Calculated properties

Mn3NiZn2O8 (C2/m); r2SCAN+U; electron effective mass along the b axis: 0.89 m_e; electron effective mass m_e* at 5° from c: 0.92 m_e; m_e* at 5° from the (100) plane normal: 1.0 m_e
NpAc2BaN5 (Immm); r2SCAN meta-GGA; electron effective mass along c: 5.5 m_e; effective electron mass in the a direction: 7.2 m_e; electron effective mass along the b axis: 12 m_e
SrBi3O4I3 (I4mm); r2SCAN+rVV10; ab-plane effective electron mass: 0.20 m_e; electron effective mass along c: 7.5 m_e
NiCuLiF6 (P4_2nm); r2SCAN+U; ab-plane effective electron mass: 2.3 m_e; electron effective mass along c: 19 m_e
Ce2ScI6 (C2/m); r2SCAN+rVV10; electron effective mass along the b axis: 0.84 m_e; electron mass 25° off the [101] direction: 3.0 m_e; electron mass 2° off the [10−1] direction: 30 m_e
LiNa2F3 (Immm); r2SCAN meta-GGA; electron effective mass along the b axis: 0.62 m_e; effective electron mass in the a direction: 0.64 m_e; electron effective mass along c: 0.65 m_e
CH5ClN6 (P2_1/c); r2SCAN+rVV10; electron mass 16° off the [101] direction: 1.5 m_e; electron mass 3° off the [10−1] direction: 6.0 m_e
MoK2RbO4 (Fmm2); r2SCAN+U; electron effective mass along the b axis: 2.7 m_e; effective electron mass in the a direction: 3.7 m_e; electron effective mass along c: 4.5 m_e